Calculated properties

* V11Mo in Immm, (001) surface, 19.0 Å film: PBEsol surface formation energy 2.8 J/m²
* La<sub>4</sub>HfAs<sub>5</sub>(1 0 0) surface in I4, 9.4 Å film: r²SCAN+SOC density of states N(E) averaged over approximately E<sub>F</sub> ± 0.2 eV 0.376 states/eV per atom
* LaYAgAl in F-43m, neutral silver antisite on the aluminum site (AgAl), 32-atom cell: HSE06 density of states N(E) averaged over approximately E<sub>F</sub> ± 0.4 eV 0.647 states/eV per atom
* GeS, copper at the germanium position (CuGe) in a sheet, 1 in 16: HISS (remark: doubtful) VBM depth below vacuum 7.1 eV